{"formula": "MgCp2 adsorbed on bare anatase TiO2(101)", "case": "adsorbed without dissociation, 0.86/nm²", "xc": "r²SCAN+rVV10", "remark": "partly dissociated, with a bond stretched by over 18%", "largest change in Mg–C bond distance upon adsorption [Å]": 1.642, "largest change in carbon-carbon bond length on adsorption [Å]": -0.038}